1. In-Ga-Zn oxide (amorphous, 1:3:6 metal atomic ratio), Zn atom (neighbours O at 1.95, 1.97, 2.00 and 2.01 Å; nearest metal Zn at 2.75 Å), defect-free quenched configuration #6: r2SCAN (remark: not checked against measurements; a learned potential made the glass) initial-state Zn 1s core-level binding energy shift relative to the Zn average in the defect-free film 0.13 eV